Simulation summary

NbGaO2 in P-6m2, No. 187 by r2SCAN → compression modulus 145 GPa
SrRb3IO6 in R-3c, No. 167 by r2SCAN → compression modulus 40 GPa
Hg7Mg8AgTe16 in P-4, No. 81 by r2SCAN → compression modulus 38 GPa
TaTl3Te4 in Pnma, No. 62 by r²SCAN+rVV10 → compression modulus 16 GPa
PtPdGe2 in P21/m, No. 11 by r2SCAN → compression modulus 145 GPa
Ga5Bi3O12 in P1, No. 1 by r2SCAN → compression modulus 98 GPa
mercury(II) metavanadate (HgV2O6) in Pbca, No. 61 by r²SCAN+rVV10 → compression modulus 111 GPa
macedonite (lead(II) titanate) by r²SCAN+rVV10 → compression modulus 90 GPa; vs measured: bulk modulus 85.7 GPa (tetragonal perovskite, X-ray diffraction)
Y3SrSi4 in Pmmn, No. 59 by r2SCAN → compression modulus 69 GPa
Ba2TaNbO5N in P4/nmm by r2SCAN → compression modulus 186 GPa
Sc16Ni4KGe4Te16 in P-6m2, No. 187 by r²SCAN+rVV10 → compression modulus 31 GPa
Ni3In2Sn in P-6m2 by r2SCAN → compression modulus 122 GPa